DFT results

GFN1-xTB (tight binding) predicts that ordered Sn0.2Si0.8C (space group Cm) has a calculated band gap of 1.8 eV.

SevenNet-0 (machine-learned potential) predicts that Zr5C2N3 (space group C2/m) has a minimum optical phonon frequency ω_min at the Γ point (imaginary modes negative) of 124.0 cm⁻¹.